Within r2SCAN meta-GGA, an O vacancy holding one H in amorphous InGaZnO4 (charge -1, with H bonded to Ga at 1.56 Å, and 2.62 Å from the nearest O) (remark: a learned potential made the glass; this method's wavenumbers just missed their lab check) is found to have a highest harmonic wavenumber of H of 1917 cm-1 and a Bader charge of H of -0.46 e. a single H substituting for one O in amorphous In–Ga oxide of composition In:Ga = 1:1 (two H–In bonds (1.88 Å, 2.00 Å), first O neighbour of H at 2.58 Å, defect in the +1 charge state) was studied in r2SCAN meta-GGA (remark: a learned potential made the glass; this method's wavenumbers just missed their lab check), where its highest harmonic wavenumber of H equals 1273 cm-1 and its Bader charge of H equals -0.42 e. H interstitial in 2:2:1 (In:Ga:Zn) amorphous In-Ga-Zn oxide (two H–In bonds (1.94 Å, 1.95 Å), first O neighbour of H at 2.55 Å, defect in the -1 charge state) was studied in r2SCAN meta-GGA (remark: a learned potential made the glass; this method's wavenumbers just missed their lab check), where its highest harmonic wavenumber of H equals 1260 cm-1 and its Bader charge of H equals -0.47 e. Within r2SCAN meta-GGA, H interstitial in 2:1:3 (In:Ga:Zn) amorphous In-Ga-Zn oxide (two H–Zn bonds (1.59 Å, 1.65 Å), first O neighbour of H at 2.34 Å, defect in the -1 charge state) (remark: a learned potential made the glass; this method's wavenumbers just missed their lab check) is found to have a highest harmonic wavenumber of H of 1839 cm-1 and a Bader charge of H of -0.41 e. hydrogen interstitial (H_i) in amorphous Ga2O3 (two H–Ga bonds (1.57 Å, 1.85 Å), first O neighbour of H at 2.31 Å, defect in the -1 charge state) was studied in r2SCAN meta-GGA (remark: a learned potential made the glass; this method's wavenumbers just missed their lab check), where its highest harmonic wavenumber of H equals 1952 cm-1 and its Bader charge of H equals -0.45 e. substitutional hydrogen on an oxygen site, H_O, in amorphous indium gallium zinc oxide (In:Ga:Zn = 4:1:1) (one H–Ga bond (1.65 Å) and one H–In bond (2.09 Å), first O neighbour of H at 2.64 Å, defect in the +1 charge state) was studied in r2SCAN meta-GGA (remark: a learned potential made the glass; this method's wavenumbers just missed their lab check), where its highest harmonic wavenumber of H equals 1566 cm-1 and its Bader charge of H equals -0.48 e. substitutional hydrogen on an oxygen site, H_O, in amorphous indium gallium zinc oxide (In:Ga:Zn = 3:1:1) (one H–Ga bond (1.66 Å) and one H–In bond (1.99 Å), first O neighbour of H at 2.56 Å, defect in the +1 charge state) was studied in r2SCAN meta-GGA (remark: a learned potential made the glass; this method's wavenumbers just missed their lab check), where its highest harmonic wavenumber of H equals 1491 cm-1 and its Bader charge of H equals -0.44 e. Within r2SCAN meta-GGA, an O vacancy holding one H in amorphous In-Ga-Zn oxide (In:Ga:Zn = 4:2:3) (charge -1, with H bonded to Zn at 1.65 Å, Ga at 1.85 Å, and 2.50 Å from the nearest O) (remark: a learned potential made the glass; this method's wavenumbers just missed their lab check) is found to have a highest harmonic wavenumber of H of 1487 cm-1 and a Bader charge of H of -0.48 e. Within r2SCAN meta-GGA, a single H substituting for one O in amorphous In–Ga oxide of composition In:Ga = 2:1 (two H–In bonds (1.76 Å, 2.43 Å), first O neighbour of H at 2.41 Å, defect in the -1 charge state) (remark: a learned potential made the glass; this method's wavenumbers just missed their lab check) is found to have a highest harmonic wavenumber of H of 1604 cm-1 and a Bader charge of H of -0.44 e. Within r2SCAN meta-GGA, a single H substituting for one O in amorphous Ga–Zn oxide of composition Ga:Zn = 1:2 (two H–Zn bonds (1.66 Å, 1.70 Å), first O neighbour of H at 2.61 Å, defect in the -1 charge state) (remark: a learned potential made the glass; this method's wavenumbers just missed their lab check) is found to have a highest harmonic wavenumber of H of 1552 cm-1 and a Bader charge of H of -0.43 e. H interstitial in amorphous In-Zn-O (In:Zn = 5:1) (two H–In bonds (1.74 Å, 1.83 Å), first O neighbour of H at 2.52 Å, defect in the -1 charge state) was studied in r2SCAN meta-GGA (remark: a learned potential made the glass; this method's wavenumbers just missed their lab check), where its highest harmonic wavenumber of H equals 2060 cm-1 and its Bader charge of H equals -0.43 e. Within r2SCAN meta-GGA, H interstitial in amorphous In-Zn-O (In:Zn = 1:5) (two H–Zn bonds (1.66 Å, 1.92 Å), first O neighbour of H at 2.45 Å, defect in the -1 charge state) (remark: a learned potential made the glass; this method's wavenumbers just missed their lab check) is found to have a highest harmonic wavenumber of H of 1473 cm-1 and a Bader charge of H of -0.46 e. H interstitial in amorphous In-Ga-O (In:Ga = 1:2) (charge: -1, H–Ga bond: 1.52 Å, nearest O to H: 2.38 Å) was studied in r2SCAN meta-GGA (remark: a learned potential made the glass; this method's wavenumbers just missed their lab check), where its highest harmonic wavenumber of H equals 2102 cm-1 and its Bader charge of H equals -0.35 e. H interstitial in amorphous In-Zn-O (In:Zn = 1:2) (two H–Zn bonds (1.66 Å, 1.72 Å), first O neighbour of H at 2.39 Å, defect in the -1 charge state) was studied in r2SCAN meta-GGA (remark: a learned potential made the glass; this method's wavenumbers just missed their lab check), where its highest harmonic wavenumber of H equals 1393 cm-1 and its Bader charge of H equals -0.41 e. substitutional hydrogen on an oxygen site, H_O, in amorphous indium gallium zinc oxide (In:Ga:Zn = 3:2:1) (one H–Ga bond (1.62 Å) and one H–Zn bond (1.66 Å), first O neighbour of H at 2.45 Å, defect in the -1 charge state) was studied in r2SCAN meta-GGA (remark: a learned potential made the glass; this method's wavenumbers just missed their lab check), where its highest harmonic wavenumber of H equals 1947 cm-1 and its Bader charge of H equals -0.48 e. Within r2SCAN meta-GGA, an O vacancy holding one H in amorphous In-Ga-Zn oxide (In:Ga:Zn = 5:1:3) (charge +1, with H bonded to Ga at 1.72 Å, Zn at 1.77 Å, and 2.77 Å from the nearest O) (remark: a learned potential made the glass; this method's wavenumbers just missed their lab check) is found to have a highest harmonic wavenumber of H of 1436 cm-1 and a Bader charge of H of -0.48 e.